{"formula": "ZrMnGa2", "sg": "P4/mmm", "xc": "DFT (r2SCAN)", "formation energy from the elements [eV atom⁻¹]": -0.45}